First-principles data

crystal	system	method	remark	activation barrier relative to the adsorbed reactant [eV]
the reaction Cu(CH3C(O)CHC(CH2)O)(acac)* → Cu(acac)* + CH3C(O)CHC(CH2)O* on Al/Cu-terminated η2-CuAl(001) (axes b < c < a)	acac: acetylacetonate	optB88-vdW//rev-vdW-DF2	the same calculation in rev-vdW-DF2 missed its lab check	1.28